Simulation summary

When the Si/Ti-terminated (131) surface of C54-structured TiSi2 containing one Hf-on-Si point defect at a depth of 0.5 Å (axes a < b < c, Hf relaxes off the site) is calculated with rev-vdW-DF2 (remark: this method missed its lab check on pure metals), the substitution energy (Hf taken from solid Hf, Si returned to solid Si) is 0.05 eV and the segregation energy (from the like site 4.6 Å deep, negative if this site is favored) is -1.15 eV.
When Ti substituting for one Si atom at a depth of 0.7 Å in Si/Ti-terminated TiSi(210) (axes b < c < a) is calculated with RPBE on rescaled rev-vdW-DF2 geometries (remark: the same calculation in rev-vdW-DF2 missed its lab check on pure metals), the substitution energy (Ti taken from solid Ti, Si returned to solid Si) is 2.40 eV and the segregation energy (from the like site 5.0 Å deep, negative if this site is favored) is -0.22 eV.
When the Sn_Ru defect 4.4 Å below the Ru(10-11) surface is calculated with rev-vdW-DF2 (remark: this method missed its lab check on pure metals), the substitution energy (Sn taken from solid α-Sn, Ru returned to solid Ru) is 0.78 eV.
We ran BEEF-vdW on rescaled rev-vdW-DF2 geometries on S substituting for one Ru atom in the top layer of the Al/Ru-terminated RuAl(110) surface (S relaxes off the site) (remark: the same calculation in rev-vdW-DF2 missed its lab check on pure metals; metastable, as the impurity lies lower away from the site) and found that its substitution energy (S taken from gaseous H2S minus H2, Ru returned to solid Ru) is -0.87 eV and its segregation energy (from the like site 4.2 Å deep, negative if this site is favored) is -2.48 eV.